| Compound | Symmetry | Method | Result |
|---|---|---|---|
| Au3In3Sr | Pmmn | r2SCAN | absorptive part of the interband relative permittivity at 0.5 eV 74; absorptive part of the interband relative permittivity at 0.75 eV 55; absorptive part of the interband relative permittivity at 1 eV 55; absorptive part of the interband relative permittivity at 1.25 eV 39; absorptive part of the interband relative permittivity at 1.5 eV 26; absorptive part of the interband relative permittivity at 2 eV 13 |
| CoW | P63/mmc | r2SCAN | absorptive part of the interband relative permittivity at 3 eV 25; absorptive part of the interband relative permittivity at 5 eV 13 |
| Al2BPd8 | C2/m | r2SCAN | absorptive part of the interband relative permittivity at 3 eV 9.8; absorptive part of the interband relative permittivity at 5 eV 6.1 |
| HfLaPd2 | R-3m | r2SCAN | absorptive part of the interband relative permittivity at 0.5 eV 48; absorptive part of the interband relative permittivity at 0.75 eV 45; absorptive part of the interband relative permittivity at 1 eV 28; absorptive part of the interband relative permittivity at 1.25 eV 23; absorptive part of the interband relative permittivity at 1.5 eV 26; absorptive part of the interband relative permittivity at 2 eV 17 |
| Al5Cu3La2 | Ibam | r2SCAN | absorptive part of the interband relative permittivity at 3 eV 13; absorptive part of the interband relative permittivity at 5 eV 9.2 |
| HfPoS | P3m1 | r2SCAN+rVV10 | absorptive part of the interband relative permittivity at 0.5 eV 0.39; absorptive part of the interband relative permittivity at 0.75 eV 3.2; absorptive part of the interband relative permittivity at 1 eV 13; absorptive part of the interband relative permittivity at 1.25 eV 28; absorptive part of the interband relative permittivity at 1.5 eV 23; absorptive part of the interband relative permittivity at 2 eV 4.2 |
| BaPtSi2Sn | I4mm | r2SCAN | absorptive part of the interband relative permittivity at 3 eV 15; absorptive part of the interband relative permittivity at 5 eV 7.8 |
| CaHf4Se8 | R-3m | r2SCAN+rVV10 | absorptive part of the interband relative permittivity at 3 eV 4.8; absorptive part of the interband relative permittivity at 5 eV 6.2 |
| Bi2Sc3Te | C2/m | r2SCAN+rVV10 | absorptive part of the interband relative permittivity at 0.5 eV 4.4; absorptive part of the interband relative permittivity at 0.75 eV 7.1; absorptive part of the interband relative permittivity at 1 eV 8.5; absorptive part of the interband relative permittivity at 1.25 eV 9.5; absorptive part of the interband relative permittivity at 1.5 eV 10; absorptive part of the interband relative permittivity at 2 eV 12 |
| GaPt2Sc | Cmcm | r2SCAN | absorptive part of the interband relative permittivity at 3 eV 11; absorptive part of the interband relative permittivity at 5 eV 9.8 |
| Y2RuSn | P4/mmm | r2SCAN | absorptive part of the interband relative permittivity at 3 eV 16; absorptive part of the interband relative permittivity at 5 eV 7.8 |
| BPt2Rh | Cm | r2SCAN | absorptive part of the interband relative permittivity at 3 eV 12; absorptive part of the interband relative permittivity at 5 eV 7.2 |
| MoNb2Ti6 | P-3m1 | r2SCAN | absorptive part of the interband relative permittivity at 3 eV 17; absorptive part of the interband relative permittivity at 5 eV 9.7 |
| L12 MnNi3 | Pm-3m | r2SCAN | absorptive part of the interband relative permittivity at 0.5 eV 11; absorptive part of the interband relative permittivity at 0.75 eV 36; absorptive part of the interband relative permittivity at 1 eV 24; absorptive part of the interband relative permittivity at 1.25 eV 29; absorptive part of the interband relative permittivity at 1.5 eV 22; absorptive part of the interband relative permittivity at 2 eV 29 |
| Sc8CTe3S3 | R-3m | r2SCAN | absorptive part of the interband relative permittivity at 3 eV 7.7; absorptive part of the interband relative permittivity at 5 eV 6.7 |
| Au2Sr | I41/amd | r2SCAN | absorptive part of the interband relative permittivity at 0.5 eV 15; absorptive part of the interband relative permittivity at 0.75 eV 28; absorptive part of the interband relative permittivity at 1 eV 23; absorptive part of the interband relative permittivity at 1.25 eV 18; absorptive part of the interband relative permittivity at 1.5 eV 12; absorptive part of the interband relative permittivity at 2 eV 12 |
| Ac2CaNTl | P4/mmm | r2SCAN+rVV10 | absorptive part of the interband relative permittivity at 0.5 eV 35; absorptive part of the interband relative permittivity at 0.75 eV 24; absorptive part of the interband relative permittivity at 1 eV 18; absorptive part of the interband relative permittivity at 1.25 eV 17; absorptive part of the interband relative permittivity at 1.5 eV 17; absorptive part of the interband relative permittivity at 2 eV 16 |
| AgAl2 | P4/nmm | r2SCAN | absorptive part of the interband relative permittivity at 3 eV 7.2; absorptive part of the interband relative permittivity at 5 eV 1.8 |
| ordered BaMg0.5Zn1.5 | Cmcm | r2SCAN | absorptive part of the interband relative permittivity at 0.5 eV 48; absorptive part of the interband relative permittivity at 0.75 eV 30; absorptive part of the interband relative permittivity at 1 eV 24; absorptive part of the interband relative permittivity at 1.25 eV 25; absorptive part of the interband relative permittivity at 1.5 eV 22; absorptive part of the interband relative permittivity at 2 eV 19 |
| HfFeRh4Zn2 | P4/mmm | r2SCAN | absorptive part of the interband relative permittivity at 3 eV 20; absorptive part of the interband relative permittivity at 5 eV 8.9 |
| Y2Pt6P | R-3m | r2SCAN | absorptive part of the interband relative permittivity at 0.5 eV 56; absorptive part of the interband relative permittivity at 0.75 eV 47; absorptive part of the interband relative permittivity at 1 eV 41; absorptive part of the interband relative permittivity at 1.25 eV 31; absorptive part of the interband relative permittivity at 1.5 eV 27; absorptive part of the interband relative permittivity at 2 eV 23 |
| CLaMoSi2W | Pmmm | r2SCAN | absorptive part of the interband relative permittivity at 0.5 eV 33; absorptive part of the interband relative permittivity at 0.75 eV 27; absorptive part of the interband relative permittivity at 1 eV 25; absorptive part of the interband relative permittivity at 1.25 eV 23; absorptive part of the interband relative permittivity at 1.5 eV 22; absorptive part of the interband relative permittivity at 2 eV 23 |
| IrNiRuTi | Pmmm | r2SCAN | absorptive part of the interband relative permittivity at 3 eV 28; absorptive part of the interband relative permittivity at 5 eV 8.2 |
| CaPdSr | P21/c | r2SCAN | absorptive part of the interband relative permittivity at 3 eV 5.1; absorptive part of the interband relative permittivity at 5 eV 2.6 |